Calculated properties

Q: What does ωB97X-D3(BJ) give for the RuH2Cl2···BH2Cl product complex formed by gas-phase ligand exchange between RuHCl3 and BH3 (singlet)?
A: The Ru–Cl distance (bond broken in the reaction) is 2.52 Å, the Mayer bond order of the Ru–Cl bond broken in the reaction is 0.37, the B–H distance (bond broken in the reaction) is 2.32 Å, the Mayer bond order of the B–H bond broken in the reaction is 0.06, the separation of the ruthenium and hydrogen atoms between which the reaction forms a bond is 1.58 Å and the Mayer bond index of the Ru-H bond that the reaction creates is 0.52.